Computed values

Calculations on InSbO4 (space group I41md) with HSE yield a calculated electronic band gap of 2.21 eV. With HSE, we obtain for orthorhombic Zn2MnO3 (space group Cmc21) a calculated direct band gap of 1.98 eV, a mass density of 5.21 g/cm3 and a ΔE vs. competing phases of 11 meV atom⁻¹. With r2SCAN+DMFT at 600 K with no U on the anions and a fixed double counting, paramagnetic, at long wavelengths, we obtain for tetragonal LiMnCrO4 (space group P4122) (double counting: fixed, bands: r2scan, kelvin: 600, wavelength: 633) a n(ω→0) from DMFT of 2.76. Calculations on trigonal Y3Cu2AuTe6 (space group P31m) with r²SCAN yield an E_f of -1.04 eV per atom. With r2SCAN+DMFT at 600 K with a fixed double counting, paramagnetic, with an assumed rate for phonons, we obtain for Co2As (space group Amm2) (double counting: fixed, bands: r2scan, kelvin: 600) an electrical resistivity at 600 K from dynamical mean-field theory of 112 μΩ·cm. Calculations on monoclinic GeS2 (space group C2/c) (carriers: holes) with HSE (remark: or more) yield a HSE06-calculated hole mass m_h along the highest-mass direction of 50 m₀. Calculations on hexagonal Ca3Mg6Sn2Si3(11-20) (space group P63/m) with r²SCAN yield an ionization energy of 2.53 eV. Calculations on tetragonal Zr2Ni2InBi (space group I-42d) with HSE yield a calculated direct band gap of 0.50 eV.